DFT results

rev-vdW-DF2//r2SCAN+rVV10 predicts that the removal of one surface atom as H2O(g) on rearranged form of bare monoclinic HfO2(001), after adsorbing 2.8 HCl per nm² (1.05 nm² cell) (remark: not checked against measurements; an upper bound) has an E_rem, lowest value among the sites found, any ligands sourced from the surface of 1.77 eV.